First-principles data

1. Ba8Bi15O48P (P312, #149), gap: HSE06, wavelength: 589, thickness: 500: r2SCAN with spin-orbit coupling, by independent particles and with the shift to HSE06's gap, where absorption reaches 1 per μm (remark: 0.81 eV above the gap) absorption onset (α = 1 μm⁻¹) with SOC 3.15 eV